Computed values

## ordered LaSe0.5S0.5 (space group P4/mmm)
DFT-LDA results
remark: doubtful: it includes the strain energy of another functional's geometry
energy of mixing from LaS and LaSe in the Fm-3m structure: 20.21 meV/atom